We ran r2SCAN+rVV10 on C₂H₈N₆NiS₂ (space group P2₁/c, #14) and found that its average atomic basin volume of nickel from Bader analysis is 12.8 Å^3, its average atomic basin volume of carbon from Bader analysis is 6.3 Å^3, its average atomic basin volume of nitrogen from Bader analysis is 14.1 Å^3, its average atomic basin volume of hydrogen from Bader analysis is 3.1 Å^3 and its average atomic basin volume of sulfur from Bader analysis is 25.0 Å^3.

When Mg₂Mn₃ScS₈ (magnesium manganese scandium sulfide) (space group C2/m, #12) is calculated with r2SCAN meta-GGA, the average atomic basin volume of magnesium from Bader analysis is 6.5 Å^3, the average atomic basin volume of manganese from Bader analysis is 10.2 Å^3, the average atomic basin volume of scandium from Bader analysis is 9.9 Å^3 and the average atomic basin volume of sulfur from Bader analysis is 28.2 Å^3.

We ran r2SCAN meta-GGA on CaMg₃Ag₂ intermetallic (space group P6₃/mmc, #194) and found that its average atomic basin volume of calcium from Bader analysis is 15.4 Å^3, its average atomic basin volume of magnesium from Bader analysis is 9.8 Å^3 and its average atomic basin volume of silver from Bader analysis is 44.5 Å^3.

We ran r2SCAN meta-GGA on RbKLi₂S₂ (rubidium potassium lithium sulfide) (space group P4mm, #99) and found that its average atomic basin volume of rubidium from Bader analysis is 28.1 Å^3, its average atomic basin volume of potassium from Bader analysis is 22.2 Å^3, its average atomic basin volume of lithium from Bader analysis is 3.7 Å^3 and its average atomic basin volume of sulfur from Bader analysis is 39.2 Å^3.